Computed values

Q: What does HSE06 hybrid DFT give for the scandium–manganese complex (Sc_Ga–Mn_Ga) in α-GaN (charge 0, spin 2, about Cs symmetry, nucleus: Ga with 4 N at 1.94 to 1.96 Å, 3.12 Å from the atom with the most spin, mean of 2 alike) (remark: the isotropic part lacks core polarization)?
A: The gallium-69 hyperfine parameter along the principal axis of weakest coupling is 9.06 MHz, the ⁶⁹Ga A-tensor eigenvalue of intermediate magnitude is 9.31 MHz and the ⁶⁹Ga A-tensor eigenvalue of largest magnitude is 11.4 MHz.